Calculated properties

We ran rev-vdW-DF2 on the reaction Cu(P(CH3)3)(acac)* → Cu(P(CH3)3)* + acac* on Al-terminated θ-CuAl2(001) precovered with 16.4 H per nm² (1.83 nm² cell, acac: acetylacetonate) (remark: the surface itself rearranges; the layer rearranges into a higher form than its reference, and a lower one may exist; may include a further rebuilding of the surface; further bonds break past the saddle) and found that its transition-state Cu–O bond length for the bond being broken is 2.42 Å, its magnitude of the TS imaginary frequency with the slab atoms held fixed is 203 1/cm, its q_ads(TS), net Bader charge is -2.31 e and its E_ZPE(TS) − E_ZPE(IS) is -0.05 eV.